Computed values

Q: What does r²SCAN give for BaEu₄Y intermetallic (P4/mmm) (remark: doubtful: it relaxed to a cell whose proportions differ from the given one's by over 8%)?
A: The formation enthalpy is 0.04 eV atom⁻¹.

Q: What does PBEsol give for tin germanide (Sn₂Ge₃) (Imma)?
A: The formation enthalpy is 0.06 eV atom⁻¹.

Task: estimate the LDA result for Ba₂Sr₂AsSbI₂ (P2/m) (remark: doubtful: it includes the strain energy of another functional's geometry).
Answer: formation enthalpy -1.53 eV atom⁻¹

Q: What does PBEsol give for Cd₂Zn₂S₃Se (Amm2)?
A: The formation enthalpy is -0.69 eV atom⁻¹.

Task: estimate the HSE06 result for Ta4CuAg2 (Cmmm).
Answer: formation enthalpy 0.31 eV atom⁻¹

Q: What does MS2 give for HfTiCu intermetallic (I4mm) (remark: doubtful: it includes the strain energy of another functional's geometry)?
A: The formation enthalpy is -0.14 eV atom⁻¹.

Task: estimate the r2SCAN+SOC result for titanium vanadium germanide (TiVGe) (I4/mmm) (remark: doubtful: it includes the strain energy of another functional's geometry).
Answer: formation enthalpy -0.64 eV atom⁻¹

Task: estimate the PBEsol result for PtCuZn intermetallic (I4mm).
Answer: formation enthalpy -0.29 eV atom⁻¹

Task: estimate the MACE-MPA-0 (machine-learned potential) result for lanthanum gold sulfide (LaAuS₂) (Pmma).
Answer: formation enthalpy -1.34 eV atom⁻¹

Q: What does MACE-MPA-0 (machine-learned potential) give for Ba₄P₂O (Cmce)?
A: The formation enthalpy is -1.45 eV atom⁻¹.

Task: estimate the PBEsol result for SrSnSO₆ (P312).
Answer: formation enthalpy -1.72 eV atom⁻¹

Task: estimate the PBEsol result for InBSb2 (C222).
Answer: formation enthalpy 0.51 eV atom⁻¹

Task: estimate the PBEsol result for Y2PtCuAl4 (Amm2).
Answer: formation enthalpy -0.75 eV atom⁻¹

Task: estimate the r2SCAN+D3(BJ) result for NbPt₂Se₃Te₃ (P3m1).
Answer: formation enthalpy -0.44 eV atom⁻¹

Task: estimate the LDA result for InNi2Sn (P4/mmm).
Answer: formation enthalpy -0.13 eV atom⁻¹

Q: What does HSE06 give for Pb2Zn3S2Te3 (R3m)?
A: The formation enthalpy is -0.49 eV atom⁻¹.

Q: What does r²SCAN give for magnesium platinum zinc germanide (Mg₄PtZnGe₂) (P6̄m2)?
A: The formation enthalpy is -0.24 eV atom⁻¹.

Task: estimate the TM result for strontium lead sulfide (Sr₂PbS₄) (P2₁/m).
Answer: formation enthalpy -1.30 eV atom⁻¹

Task: estimate the PET-MAD-S 1.6 (machine-learned potential) result for francium sodium iodide (FrNa₃I₄) (Cmmm).
Answer: formation enthalpy -1.58 eV atom⁻¹

Task: estimate the vdW-DF-cx result for CdHg2ZnS4 (R3m) (remark: doubtful: it includes the strain energy of another functional's geometry).
Answer: formation enthalpy -0.47 eV atom⁻¹

Q: What does PBEsol give for Cs₂MgPbSe₂S₂ (C2)?
A: The formation enthalpy is -0.88 eV atom⁻¹.

Q: What does rMS-RPBEl give for TaNb₂Si₃C₆ (P3m1)?
A: The formation enthalpy is 0.05 eV atom⁻¹.

Q: What does MACE-MPA-0 (machine-learned potential) give for magnesium lanthanum nickel phosphide (MgLaNi₂P₂) (P3̄m1)?
A: The formation enthalpy is -0.91 eV atom⁻¹.

Task: estimate the HSE06 result for NaRbK₂OI₂ (I4mm).
Answer: formation enthalpy -1.38 eV atom⁻¹